Crystal & Symmetry & Case & Theory & Remark & Result \\
\hline
ordered KTa0.5Nb0.5O3 & Fm-3m & - & GW (G0W0@PBE) & - & calculated minimum vertical band gap 2.741 eV \\
CdMgNF & P3m1 & +3% (0001) biaxial strain, out-of-plane dimension fixed & DFT-LDA & - & calculated electronic band gap 0.00 eV \\
ordered InP0.5As0.5 & P-4m2 & +4.5% [001] uniaxial strain & DFT (PBEsol) & without LO-TO splitting & ω_max(Γ) 288 cm^-1 \\
Co3Ni3W2 & Amm2 & - & DFT-LDA & - & calculated electronic band gap 0.00 eV \\
ordered SrHf0.5Ti0.5O3 & P4/mcc & - & PBEsol+U & doubtful: it includes the strain energy of another functional's geometry & configurational energy (I4/m ordering taken as zero) 6.480 meV/atom \\
ordered PbS0.5Se0.5 & P2_1/m & +2.4% [001] uniaxial strain & DFT (PBE) & - & a 10.54 angstrom; b-axis lattice constant 4.289 angstrom; lattice parameter c 10.84 angstrom; density ρ 7.579 g/cm3; mean nearest-neighbour (NN) spacing 3.034 angstrom; minimum distance from Pb to its nearest neighbors 2.999 angstrom \\
Al2Mo3Ti3C4 & P3m1 & -2% isotropic strain within the (10-10) plane & DFT (PBE) & - & mean atomic volume 12.1 Å^3/atom \\
NiScCa3O6 & R-3c & - & r2SCAN meta-GGA & - & magnetization M 0.09 μB per atom \\